Calculated properties

| formula | case | theory | volume [Å³ per atom] |
|---|---|---|---|
| delafossite PtCoO2 | at 15 GPa | PET-OMat-S (machine-learned potential) | 9.8 |